Computed values

| formula | space group | functional | formation energy [eV per atom] |
|---|---|---|---|
| intermetallic Y6Fe3Ni | No. 38 | r²SCAN | 0.1 |
| NiO6Sb3 | No. 55 | r2SCAN+U+rVV10 | -1.4 |
| chromium vanadium oxide Cr2VO6 | No. 136 | r2SCAN+U | -2.2 |
| CeCrMnO6Sr | No. 7 | r2SCAN+U | -2.9 |
| nickel indium antimonide Ni2InSb3 | No. 3 | r2SCAN+rVV10 | -0.2 |
| CaFO3V | No. 62 | r²SCAN | -3.2 |
| NiHf2GeTe5 | R3m | r2SCAN+rVV10 | -0.7 |
| As4Ca8Co3Ga4MnO12 | No. 111 | r²SCAN | -2.1 |
| lutetium copper oxide Lu2CuO4 | No. 139 | HSE06 | -2.7 |
| SrAuSnF7 | Pma2 | r²SCAN | -2.8 |
| tin vanadium oxide Sn2VO6 | No. 31 | r2SCAN+U+rVV10 | -2.1 |
| calcium magnesium iron telluride CaMgFeTe3 | No. 2 | r²SCAN | -1.0 |
| thallium tungsten oxide TlWO3 | No. 88 | r2SCAN+U | -1.8 |
| AgCuPdO2 | P2 | r²SCAN | -0.4 |
| ruthenium oxide Ru2O5 | No. 57 | r²SCAN | -1.0 |
| intermetallic MgTa | No. 51 | r²SCAN | 0.1 |
| Be23N22Si5 | No. 25 | r²SCAN | -1.2 |
| intermetallic ZrTi2Co | No. 63 | PBEsol | -0.2 |
| yttrium zirconium silicide Y4ZrSi | No. 63 | r²SCAN | -0.3 |
| intermetallic Sc6MnNi | No. 38 | r²SCAN | -0.1 |
| 2H-caesium nickel fluoride | - | r²SCAN | -2.6 |
| thorium iron carbide Th4FeC3 | No. 38 | r²SCAN | -0.2 |
| intermetallic Sc2Fe3Sn | No. 164 | r²SCAN | 0.0 |
| lead oxide Pb5O4 | No. 129 | r2SCAN+rVV10 | -1.1 |